Calculated properties

Formula  Symmetry  Case  Theory  Remark  Result
VN  P-6m2  Si migration by the vacancy mechanism, on N's site, paired with a vacancy of N  optB86b-vdW on r2SCAN geometries  not checked against measurements; a structure wasn't relaxed in its final electronic state; an upper bound; activation energies built on it missed their lab check  barrier to migration parallel to the (001) plane 3.52 eV; upper bound on the 3D migration barrier 4.68 eV; highest transition-state energy among the impurity hops, referenced to the ground-state impurity–vacancy complex 1.61 eV
Langmuir–Hinshelwood step BH₃* + Cl* → BH₂* + HCl* on the (321) surface of Mo precovered with 7.2 Cl per nm²  -  slab cell with a surface area of 1.11 nm²  harmonic transition-state theory on optB88-vdW//rev-vdW-DF2  the same calculation in rev-vdW-DF2 missed its lab check on clean surfaces' barriers; the layer rearranges into a higher form than its reference, and a lower one may exist  log10 of the forward rate coefficient in s⁻¹ per surface site at 200 °C, for unit coverages of the reactants -8.8; log10 of the forward rate coefficient in s⁻¹ per surface site at 300 °C, for unit coverages of the reactants -4.8; log10 of the forward rate coefficient in s⁻¹ per surface site at 400 °C, for unit coverages of the reactants -2.0; common logarithm of the rate constant of the back reaction in s⁻¹ per site, at 300 °C and unit coverages 5.9